Simulation summary

Formula  Symmetry  Functional  Effective mass of electrons [mₑ]
YSc4InN6  P3m1  r2SCAN meta-GGA  0.39